First-principles data

Within PBEsol, CdAgPO<sub>4</sub> in Cmcm (-1.5% biaxial strain in (001), no Poisson relaxation) is found to have a harmonic mean of the directional hole effective masses of 1.418 m0, a strain energy of 5.235 meV/atom and an average in-plane stress (tensile positive) of -4.187 GPa.
Within rev-vdW-DF2, ordered WSe<sub>1.5</sub>Te<sub>0.5</sub> in P3m1 (at 2 GPa) is found to have a harmonic mean of the directional hole effective masses of 0.946 m0.
Within r²SCAN+rVV10, demicheleite-(Br) (BiSBr) in Pnma (+3.6% uniaxial strain along [010], other dimensions held) (remark: doubtful) is found to have a harmonic mean of the directional hole effective masses of 1.188 m0.
BaPbHf<sub>2</sub>O<sub>6</sub> in P4/mmm was studied in PBE (remark: doubtful), where its harmonic mean of the directional hole effective masses equals 1.572 m0.